First-principles data

According to DFT (PBEsol), Ta2TiWCo8 (space group P-4m2) (at 8 GPa) has a total magnetic moment per atom of 0.11 μB per atom.